Crystal, Case, Functional, Remark, Result
bare (110) face of InP, "surface In atom (bonded to 3 P, and to Cl of the adsorbate; 0.5 Å below the adsorbate-free surface's top heavy atom) beside intact adsorbed SiMe3Cl, adsorbate coverage of 0.68 per nm²", PBEsol ΔSCF on r²SCAN+rVV10 geometries, "its lab check passed, but had no case like this", indium 3d5/2 core-electron binding energy shift (ΔCEBE) from the same level in the substrate 0.21 eV
bixbyite In₂O₃(111) fluorinated to 3.4 bridge-bonded F atoms nm⁻², "surface In atom (bonded to 4 O, and to F of the adsorbate; 1.2 Å below the adsorbate-free surface's top heavy atom) beside reacted MoF6 (split into F5MoO (with O from the slab, on In) and F (on In)), adsorbate coverage of 0.56 per nm²", r²SCAN ΔSCF on r²SCAN+rVV10 geometries, "its lab check passed, but had no case like this; other products may be lower", "indium 3d5/2 core-electron binding energy shift (ΔCEBE) from the same level in the substrate 0.44 eV; In 3d5/2 CLS in the initial-state approximation, relative to the substrate peak 0.26 eV; final-state component of the In 3d5/2 CLS (referenced to the substrate line) 0.18 eV"